Calculated properties

Q: What does MS-B86bl give for ScAl3 in #166 (at the lattice parameters of YAl3)?
A: The electronic DOS in a window of about ±0.4 eV centered on the Fermi energy is 0.393 states/eV per atom.

Q: What does r2SCAN+SOC give for LaYNb4Ru6 in I4/mmm?
A: The electronic DOS in a window of about ±0.4 eV centered on the Fermi energy is 0.641 states/eV per atom.

Q: What does MS0 give for HfRh in P21/m?
A: The electronic DOS in a window of about ±0.4 eV centered on the Fermi energy is 0.569 states/eV per atom.

Q: What does GGA-PBEsol give for Ni6In5Sn in #155 (+1.5% [0001]/[1-100] shear strain)?
A: The electronic DOS in a window of about ±0.4 eV centered on the Fermi energy is 0.544 states/eV per atom, the elastic strain energy is 0.601 meV/atom and the τ is 0.755 GPa.

Q: What does HISS give for TaAg2 in Cmcm?
A: The electronic DOS in a window of about ±0.4 eV centered on the Fermi energy is 0.393 states/eV per atom and the Γ-point frequency of the computational cell's topmost phonon branch is 183.1 cm-1.

Q: What does SG4 give for RuAl in P2/m?
A: The electronic DOS in a window of about ±0.4 eV centered on the Fermi energy is 0.771 states/eV per atom.

Q: What does r2SCAN+SOC give for YScGe2 in Pm?
A: The electronic DOS in a window of about ±0.4 eV centered on the Fermi energy is 0.485 states/eV per atom and the mixing energy relative to ScGe and YGe in the Cmcm structure is 30.78 meV/atom.

Q: What does WC give for Ga4Al2BSb7 in R3m?
A: The electronic DOS in a window of about ±0.4 eV centered on the Fermi energy is 0.056 states/eV per atom.

Q: What does DFT-LDA give for SrInO3 in #221?
A: The electronic DOS in a window of about ±0.4 eV centered on the Fermi energy is 0.677 states/eV per atom and the Γ-point frequency of the computational cell's topmost phonon branch is 731.1 cm-1.

Task: estimate the rSCAN result for Ba2Ga3Si in #191 (-1% equibiaxial strain in (11-20)).
Answer: electronic DOS in a window of about ±0.4 eV centered on the Fermi energy 0.435 states/eV per atom

Q: What does BEEF-vdW give for Ti4Nb3MoN4 in #107?
A: The electronic DOS in a window of about ±0.4 eV centered on the Fermi energy is 0.602 states/eV per atom.

Task: estimate the r2SCAN+SOC result for Y4Rh4PbSi3 in #107.
Answer: electronic DOS in a window of about ±0.4 eV centered on the Fermi energy 0.652 states/eV per atom and mixing energy relative to YRhSi and YRhPb in the P4/nmm structure 45.00 meV/atom

Q: What does BEEF-vdW give for GaB2N2As in P3m1?
A: The electronic DOS in a window of about ±0.4 eV centered on the Fermi energy is 0.184 states/eV per atom.

Task: estimate the HSE result for Zn2Y6Ga3Si in #107.
Answer: electronic DOS in a window of about ±0.4 eV centered on the Fermi energy 0.401 states/eV per atom

Q: What does TPSS give for BaMgN4 in #5?
A: The electronic DOS in a window of about ±0.4 eV centered on the Fermi energy is 0.521 states/eV per atom.

Q: What does HSE give for SrMgPdSnGe in #20?
A: The electronic DOS in a window of about ±0.4 eV centered on the Fermi energy is 0.331 states/eV per atom, the polycrystalline shear modulus in the Voigt-Reuss-Hill approximation is 28.47 GPa, the Hill-averaged Young's modulus is 74.03 GPa, the Γ-point frequency of the computational cell's topmost phonon branch is 284.2 cm-1, the Poisson's ratio (Voigt–Reuss–Hill average) is 0.300 and the longitudinal wave speed cL in a polycrystal is 4.111 km s⁻¹.